DFT results

Hf7ZrO16 (P1) / r2SCAN0 / calculated E_g: 6.78 eV